First-principles data

At the DFT-r2SCAN level, a (101)-oriented Fe₄Rh₅Zn surface [No. 123] (11.6 Å film) shows an E_surf of 2.48 J/m2. According to DFT-PBEsol, a (100)-oriented Zn₃SSe₂ surface [No. 119] (7.8 Å film) has an E_surf of 0.43 J/m2.